First-principles data

| compound | symmetry | case | functional | shortest Ti-N distance (among the unstrained crystal's neighbours, at the highest stress) [Å] | longest Ti-N distance (among the unstrained crystal's neighbours, at the highest stress) [Å] |
|---|---|---|---|---|---|
| titanium nitride | Fm3̄m | in shear on (001) along [100], other stresses relaxed | DFT-r2SCAN | 2.07 | 2.31 |